First-principles data

Within r2SCAN meta-GGA, an unsupported nanowire of diameter 0.78 nm with its axis along [111], made of cubic scandium trialuminide (space group #221) (wire stoichiometry Al<sub>15</sub>Sc<sub>5</sub>, 20 atoms in the 1D unit cell, temperature 300 K, axial current flow) (remark: not checked against measurements; magnetic here, unlike the bulk, perhaps spuriously; another spin state competes) is found to have a ballistic quantum conductance at ΔE<sub>F</sub> = -0.2 eV of 2.28 G₀, a ballistic quantum conductance at ΔE<sub>F</sub> = -0.1 eV of 1.49 G₀, a ballistic quantum conductance at ΔE<sub>F</sub> = +0.1 eV of 1.89 G₀ and a ballistic quantum conductance at ΔE<sub>F</sub> = +0.2 eV of 1.58 G₀.
Within rev-vdW-DF2, the reaction Rh(cod)* → Rh(cyclo[CH2CH2CHCHCH2CHCHCH])* + H* on Rh(211) (cod: 1,5-cyclooctadiene) (remark: this method puts whole depositions too far uphill) is found to have a surface reaction energy ΔE, each adsorbate in its own cell of -0.23 eV.